the Ir(111)/NiAl(110) interface (fcc/CsCl structure) (stacking listed from the bottom, 13:7 coincidence supercell, up to 1.4% strain, close-packed rows aligned) was studied in LAK + Landauer transport (remark: the same calculation in r2SCAN missed its lab check on sharp joins of pure metals; an idealized interface), where its specific resistance equals 0.773 fΩ m², its mean electron reflection probability (incident from the lower Ir) equals 65.2 %, its mean electron reflection probability (incident from the upper NiAl) equals 36.0 % and its Landauer conductance per area equals 0.6541 ×10¹⁵ S/m².

Within ωB97M-V/C-PCM//B3LYP-D4, the aqueous cleavage of the B-O bond of [B(OH)F2-OSiH3]⁻ (a cluster model of borosilicate glass) by HF (3 further explicit waters, etchant at 1 mol/L, dissociative path) (remark: this method missed its lab check; the change with temperature is unreliable; rough, as its top isn't a saddle) is found to have a log10 of the Eyring rate per bond in s⁻¹ (80 °C, 1 mol/L of etchant) of 0.7.

An Al atom (bonded to 3 C, and to O of the surface) of intact adsorbed AlMe3 on hydroxylated α-Al2O3(0001), with 15.3 bridging OH per nm² (coverage 0.73 per nm²) was studied in r²SCAN ΔSCF on r²SCAN+rVV10 geometries (remark: its lab check passed, but had no case like this), where its core-level Al 2p3/2 binding-energy shift (relative to the substrate's own line) equals -0.64 eV, its initial-state part of the Al 2p3/2 shift (relative to the substrate's own line) equals -0.74 eV and its final-state (screening) part of the Al 2p3/2 shift (relative to the substrate's own line) equals 0.10 eV.

Within PBEsol, wurtzite AlN co-doped with Zn (4.17% of cation sites) and Sn (4.17% of cation sites) (zero stress, one Al$_{44}$Zn$_{2}$Sn$_{2}$N$_{48}$ special quasirandom structure (SQS)) (remark: the same calculation in HSE06 missed its lab check) is found to have a computed band gap (counting any defect levels) of 3.0 eV.

An In atom (bonded to 5 O; to 6 O without the defect; 2.67 Å from the defect) at interstitial H (charge -1; as H on metal; nearest metals Zn at 1.7 Å, Zn at 1.8 Å, In at 2.7 Å, Zn at 2.7 Å and Zn at 2.9 Å) in amorphous indium zinc oxide with an atomic In:Zn ratio of 1:3 was studied in HSE06 on r²SCAN geometries (remark: such values missed their lab check, which had only other elements; a learned potential made the glass; usually not the lowest form at this charge), where its quadrupole coupling C_Q of ¹¹⁵In equals -285 MHz.

substitutional N at the O site in a-InGaZnO with In:Ga:Zn = 2:1:3 (on a fourfold-coordinated O site with Zn (1.94, 1.97 Å) and In (2.12, 2.27 Å) neighbors in the defect-free host) was studied in HSE06 (relaxed in HSE06) (remark: a learned potential made the glass; not checked against measurements, and a related check on crystals missed; one site in one model), where its effective correlation energy U equals -0.02 eV.

Slip by 1/2[1-10] on (111) in InSb [F-43m] (in the shuffle set, under 3% compressive strain along the plane's normal, counting the work against that constant stress) was studied in r²SCAN (remark: not checked against measurements), where its unstable stacking fault energy (relaxed only along the normal) equals 730 mJ/m², its fraction of the slip at the energy's maximum (relaxed only along the normal) equals 0.5 and its greatest restoring stress (relaxed only along the normal) equals 5.46 GPa.

tetragonal (P42/nmc) ZrO2 with Nd on 18.8% of the cation sites and compensating vacancies on 4.69% of the O sites (stress-free, one quasi-random Zr26Nd6O61 cell) was studied in r²SCAN (remark: not checked against measurements; the tetragonal cell is distorted, and is tetragonal only on average; nearer to cubic than to tetragonal), where its mean optical permittivity equals 4.89.

the gas-phase ion-pair dissociation e⁻ + Ni(O)H → NiO⁺ + H⁻ + e⁻ was studied in PBE0-D3(BJ)//ωB97X-D3(BJ) (remark: not checked against measurements; a ground state's spin is unsure), where its thermochemical threshold energy at 0 K equals 10.59 eV.

An isolated [111] wire in vacuum, 0.65 nm in diameter, of NiAl [Pm$\bar{3}$m, cubic] (14 atoms/cell, cell formula Al$_{7}$Ni$_{7}$) was studied in r²SCAN (remark: this method missed its lab check on elements' work functions), where its work function equals 4.44 eV.

Within HSE06 + transition-state theory with a kT/h prefactor, host O atom near the interface of a-Al$_{2}$O$_{3}$ on a-InGa$_{3}$Zn$_{2}$O$_{8}$ (0.4 Å into the amorphous Al2O3 from interface 2, total charge +1, reaction: O-H → H on another O, sought towards the channel's middle) (remark: one path at one site in one model; not checked against measurements) is found to have a log10 of the zero-point-corrected reverse rate per second (at 125 °C) of 2.7 and a log10 of the zero-point-corrected reverse rate per second (at 400 °C) of 7.1.

An O vacancy (charge +1; the missing O was bonded to 1 In and 3 Zn; nearest metals In at 2.1 Å, Zn at 2.1 Å, Zn at 2.4 Å, Zn at 3.0 Å and Zn at 3.1 Å) in amorphous InGaZnO4 of low density (4.75 g/cm³) was studied in HSE06 on r²SCAN geometries (remark: not checked against measurements; a learned potential made the glass; it may ionize in a larger cell; this form is never the stable one in HSE06), where its standard deviation of the whole ESR pattern from In, Ga and H hyperfine splittings equals 567.7 mT, its standard deviation of the whole ESR pattern from In, Ga and H hyperfine splittings (without the nucleus that adds most) equals 34.1 mT and its participation ratio of the spin (as a share of a cell of about 170 atoms) equals 0.034.

Within HSE06 on r²SCAN+rVV10 geometries, w-Ga$_{0.75}$Sc$_{0.25}$N:Gd with Gd at 2.08% of cation sites (fully relaxed, one Ga$_{35}$Sc$_{12}$GdN$_{48}$ SQS, uniform switching through the layered hexagonal (P6_3/mmc) structure) (remark: 4f levels left out) is found to have a computed band gap (at the transition state) of 2.7 eV.

Within r²SCAN+rVV10, a polar o-phase (Pca21) Hf$_{0.5}$Zr$_{0.5}$O$_{2}$ (101) film with 8 layers of metal ions and vacuum on both sides (polar axis c, Hf and Zr in alternate planes, at -1.5% biaxial strain, with 1 × (OH⁻ added on the positive face and H⁺ added on the negative face) per 36 Å² cell) (remark: not checked against measurements) is found to have a change from the bulk in the spacing between cation layers 1 and 2 (counted from the polarization's positive face) of -8.7 %, a change from the bulk in the spacing between cation layers 2 and 3 (counted from the polarization's positive face) of -0.1 %, a change from the bulk in the spacing between cation layers 3 and 4 (counted from the polarization's positive face) of 0.0 %, a change from the bulk in the spacing between cation layers 4 and 5 (counted from the polarization's positive face) of 0.2 %, a change from the bulk in the spacing between cation layers 5 and 6 (counted from the polarization's positive face) of -1.7 % and a change from the bulk in the spacing between cation layers 6 and 7 (counted from the polarization's positive face) of 4.3 %.

Within ωB97M-V//ωB97X-D3(BJ), the breakup of the free negative ion Rh(NO)⁻ into separated Rh and NO⁻ fragments (remark: not checked against measurements; unsure, as CCSD(T) disagrees; a ground state's spin is unsure; an atom's spin-orbit lowering may be too small) is found to have a dissociation energy at 0 K of 2.88 eV.

Within RPBE ΔSCF on r²SCAN+rVV10 geometries, a C atom (in C3H7Cl2Si; bonded to 2 H and 2 C) of reacted Si(nPr)Cl3 (split into C3H7Cl2Si (on Cu) and Cl (on Cu)) on bare Cu(111) (coverage 1.14 per nm²) (remark: not checked against measurements; other products may be lower) is found to have a core-level C 1s binding-energy shift (relative to C bonded to 2 H and 2 C in gaseous Si(nPr)Cl3, after adding the adsorbate-free surface's work function) of -1.97 eV.

a single Au adatom on Si(111), with one H on each top Si atom was studied in PBEsol (remark: the same calculation in r2SCAN+rVV10 missed its lab check on barriers; it has partly or wholly broken a bond of the surface), where its hopping diffusion barrier in the easiest direction equals 0.336 eV.

the gas-phase reaction SeH(NCO) → SeH + NCO was studied in ωB97M-V//PBE0-D3(BJ) (remark: not checked against measurements), where its bond dissociation enthalpy at 298 K equals 239.2 kJ/mol, its Gibbs energy of reaction at 298 K and 1 bar equals 200 kJ/mol, its Gibbs energy of reaction at 500 K and 1 bar equals 172 kJ/mol and its Gibbs energy of reaction at 700 K and 1 bar equals 145 kJ/mol.

Within rev-vdW-DF2, cyclo[CH$_{2}$CH$_{2}$CH$_{2}$CH$_{2}$CH$_{2}$CH$_{2}$]* on Si-terminated hexagonal MoSi$_{2}$(10$\bar{1}$1) is found to have a zero-point energy change on adsorption of 0 eV, a net Bader charge on the adsorbate of -0.05 e, a work function change on adsorption (one adsorbate per 1.07 nm²) of -0.15 eV and a highest harmonic wavenumber of the adsorbate of 2958 cm-1.

Within LAK on r²SCAN geometries, an O atom (bonded to 3 In; to 4 In without the defect; 3.58 Å from the defect) at an O vacancy holding one H (charge -1; as H on metal; the missing O was bonded to 3 In; nearest metals In at 1.8 Å, In at 1.9 Å, In at 2.2 Å, In at 3.5 Å and In at 3.5 Å) in glassy In$_{2}$O$_{3}$ (remark: such values missed their lab check; a learned potential made the glass; it may ionize in a larger cell; metals trap two of the electrons, and in HSE06 such forms are almost never as stable as charge +1) is found to have a quadrupole coupling C_Q of ¹⁷O of 3.34 MHz.

H_i in a-In-Ga-Zn-O (In:Ga:Zn = 10:1:1) was studied in DD-PBE0 + transition-state theory with r²SCAN prefactors (remark: a learned potential made the glass; the activation energy is too high, to judge by measurements), where its standard deviation over samples of the activation energy of the defect's diffusivity (charge +1, 100 to 400 °C) equals 0.21 eV.

An O atom (bonded to 1 Ga and 3 Zn; 2.77 Å from the defect) at interstitial H (charge +1; as a hydroxyl; nearest metals Zn at 2.2 Å, Zn at 2.4 Å, Zn at 2.5 Å, Ga at 2.7 Å and Zn at 2.9 Å) in amorphous gallium zinc oxide with an atomic Ga:Zn ratio of 2:1 was studied in LAK on r²SCAN geometries (remark: such values missed their lab check; a learned potential made the glass), where its quadrupole coupling C_Q of ¹⁷O equals -3.85 MHz.

A defect pair of a N vacancy defect and a Si vacancy defect (Vac$_{\mathrm{N}}$–Vac$_{\mathrm{Si}}$) in β-Si$_{3}$N$_{4}$ (nitrogen site having 3 silicon neighbours, mean distance 1.73 Å, excess of spin-up over spin-down worth 1 μB at charge 0 and 0 μB at charge -1, charge -1 relaxed to a metastable form) was studied in r²SCAN (remark: from an extrapolated curve; such barriers missed their lab check, and real ones can be far lower), where its classical capture barrier from the configuration-coordinate curves (hole capture at charge -1) equals 0.24 eV.

the elementary step Mo(NH$_{2}$)Cl$_{4}$* → Mo(HCl)(NH)Cl$_{3}$* on β-Mo$_{2}$N(001) with Mo/N termination was studied in RPBE//rev-vdW-DF2 (remark: this method puts whole depositions too far uphill), where its reaction energy (each species adsorbed separately) equals 1.33 eV.

A Ru interstitial (Ru$_{\mathrm{i}}$) in anatase TiO$_{2}$ was studied in r²SCAN with HSE06 band edges (remark: a lower state may be missing; an unsure finite-size correction; the guest may have taken a host atom's site; such peaks were too low in GaN), where its emission peak if radiative (electron capture at charge +5) equals 1.19 eV.

the conversion of adsorbed CCHO and adsorbed oxygen into adsorbed CCO and adsorbed OH on Ru(10$\bar{1}$5) was studied in r²SCAN+rVV10//rev-vdW-DF2 (remark: not checked against measurements), where its reaction energy (each species adsorbed separately) equals 0.51 eV.

Within optB88-vdW//rev-vdW-DF2, the formation of adsorbed EtCp and SiI$_{3}$ from adsorbed cyclo[C(CH$_{2}$CH$_{3}$)(SiI$_{3}$)CHCHCHCH] on nickel-terminated delta-Ni$_{2}$Si(100) (axis convention b < a < c) (remark: the same calculation in rev-vdW-DF2 missed its lab check; the path may rise further; only an estimate, as no saddle converged; further bonds break past the saddle) is found to have an activation barrier from the adsorbed reactant of 0.26 eV and an energy of the transition state relative to the gas-phase reactant of -1.79 eV.

Within HSE06, an O vacancy holding one H in amorphous In-Ga-Zn oxide (In:Ga:Zn = 2:1:1) (mean over sites, Fermi level at the conduction band minimum, against ½O2 and ½H2) (remark: a learned potential made the glass; not checked against measurements) is found to have a formation energy (charge +1) of 3.07 eV.

gaseous VCl3(OEt)⁻ (triplet, anion of: trichloro(ethoxo)vanadium) was studied in ωB97X-D3(BJ), where its zero-point energy equals 2.013 eV.

Pca2₁ Hf$_{0.5}$Zr$_{0.5}$O$_{2}$ with Gd on 12.5% and Ta on 12.5% of the cation sites (stress-free, one Hf$_{12}$Zr$_{12}$Gd$_{4}$Ta$_{4}$O$_{64}$ SQS, homogeneous ferroelectric reversal along the tetragonal-mediated path) was studied in HSE06 on r²SCAN+rVV10 geometries (remark: 4f levels left out), where its computed band gap (at the transition state) equals 5.4 eV.

the C + Lu system (two neutral atoms in free space) (lowest-lying state found, central collision (b = 0), energy in the centre-of-mass frame) was studied in scalar-relativistic PBE0 (remark: not checked against measurements), where its distance of closest approach (at 1000 eV) equals 0.4333 Å and its distance of closest approach (at 3000 eV) equals 0.2875 Å.

Within r²SCAN+rVV10 on rev-vdW-DF2 geometries, an ordered monolayer of the thiol C8H18S (R-SH → RS* + H*, R = octyl, H* on a surface anion) on bare GaN(10$\bar{1}$0) surface (2.43 molecules per square nanometre, with 2 in the computational cell) (remark: this kind of calculation missed its lab check; such changes were mostly too negative) is found to have a change in work function on coating (the step in the vacuum level, with no band bending) of -0.69 eV.